| Formula | Space group | Case | Method | Remark | Magnetization M [μ_B/atom] |
|---|---|---|---|---|---|
| D022 VPd3 | I4/mmm | - | WC | not the ground state | 0.09 |
| CuPb3O4 | Fmm2 | - | PW91 | - | 0.00 |
| hexagonal MnNiGe | - | (0001)-plane biaxial strain: -3%, cell clamped out of plane | DFT (PBE) | - | 0.87 |
| Na<sub>2</sub>MnSiO<sub>5</sub> | P4/nmm, no. 129 | - | DFT (r2SCAN) | - | 0.00 |
| ordered MnSe<sub>0.75</sub>Te<sub>0.25</sub> | Pmm2, no. 25 | -3.6% uniaxial deformation along [100], cell otherwise fixed | DFT (LDA) | - | 0.00 |
| MnCoNi6 | P4/mmm | -1.6% biaxial strain in the (001) plane | AM05 | - | 1.08 |
| Li<sub>2</sub>FeO<sub>3</sub> | Cmc2<sub>1</sub>, no. 36 | biaxial ε<sub>∥</sub> = -1%, (100) plane | DFT (PBEsol) | - | 0.00 |
| GdPd | Cmcm | - | LAK | - | 3.77 |